hexagonal InGaO3, +1.12% shear strain between [11-20] and [0001] by DD-r2SCANH → calculated band gap 4.1 eV [expt.: unstrained InGaO3 (β-Ga2O3 type, C2/m): band gap = 3.3 eV (approximate)]
tetragonal NaInSe2 in I-42d, no. 122 by PBEsol → mean electron mass 0.20 electron masses
trigonal InGaNSb in P3m1, no. 156 by PBEsol (remark: doubtful: the k-mesh, or the interpolation on it, may be too coarse) → density of states within about 0.2 eV of the Fermi level 0.293 states/eV per atom
Ca4AgAu2Bi in R-3m by HSE06 → calculated band gap 0.0 eV
triclinic CaGe2O5 by r2SCAN → mean electron mass 0.35 electron masses
2H-barium nickelate in P6_3/mmc, no. 194, +2% biaxial strain in the (0001) plane by M06-SX → calculated band gap 3.8 eV
triclinic C4Cl4S3 in P-1, no. 2, at 1 GPa by HSE06+D3 → mean electron mass 1.33 electron masses
orthorhombic Hf2TiO5 in Cmc2_1, no. 36, at 2 GPa by MACE-MPA-0 (machine-learned potential) → volume 13 Å³ per atom
Zr2PtSi2 in Immm by PET-OMat-S (machine-learned potential) → energy of formation -1.0 eV per atom
tetragonal Ta2Ir5RuGe4 in I4/mmm, no. 139, +2.4% biaxial strain in the (001) plane, other dimensions held by PET-MAD-S 1.6 (machine-learned potential) → energy relative to the unstrained cell 25.22 meV/atom, mean in-plane stress, positive in tension 10.90 GPa
cubic ordered ZrSi0.5Ge0.5 in Fm-3m, no. 225, at 12 GPa by r2SCAN → lattice constant a 6.492 Å, density 6.873 g/cm³, mean distance to the nearest neighbour 2.811 Å, mean distance from the Zr site to its 8 nearest neighbours 2.811 Å
RbScSSe in R3m by SevenNet-l3i5 (machine-learned potential) → bulk modulus 43 GPa
tetragonal GdNi2Ge2 in I4/mmm, no. 139 by PBEsol → volume 16 Å³ per atom
CdSiO3 in R-3 by PET-OMat-S (machine-learned potential) → elastic constant C44 32.35 GPa, Poisson's ratio (Hill average) 0.335, longitudinal speed of sound in a polycrystal 6.475 km/s, transverse speed of sound in a polycrystal 3.224 km/s, elastic Debye temperature 487.4 K
tetragonal LuYAl6 in P4/mmm, no. 123 by PBEsol → volume 18 Å³ per atom
orthorhombic BaCoBi2 in Cmcm, no. 63, no spin by r2SCAN → volume 29 Å³ per atom
orthorhombic Ni2SbPO8 in Imm2, no. 44 by r2SCAN+rVV10 (remark: doubtful: it includes the strain energy of another functional's geometry) → energy of formation -1.5 eV per atom
orthorhombic V6WFe in Amm2, no. 38, +1% biaxial strain in the (001) plane, other dimensions held by HISS → density of states within about 0.2 eV of the Fermi level 0.646 states/eV per atom, energy relative to the unstrained cell 3.966 meV/atom, mean in-plane stress, positive in tension 4.761 GPa
Ti3Ru2Ga3 in P-62m by WC → density of states within about 0.2 eV of the Fermi level 0.693 states/eV per atom
rhombohedral MnIr2Al4 in R-3m, no. 166 by vdW-DF-cx → net moment 0.4 μB per atom
rhombohedral Sc3O in R-3c, no. 167 by HSE06 (remark: doubtful: it includes the strain energy of another functional's geometry) → energy of formation -1.5 eV per atom
tetragonal Ba2Ca2Sb2Se in I4/mmm, no. 139 by SevenNet-0 (machine-learned potential) → elastic constant C44 5.14 GPa, Poisson's ratio (Hill average) 0.309, longitudinal speed of sound in a polycrystal 3.085 km/s, transverse speed of sound in a polycrystal 1.623 km/s, elastic Debye temperature 161.4 K
MgLa2SiO6 in R-3, -2.4% biaxial strain in the (0001) plane by r2SCAN → mean electron mass 0.64 electron masses
rhombohedral Pb7S3Se3Te in R3m, no. 160 by r2SCAN → volume 29 Å³ per atom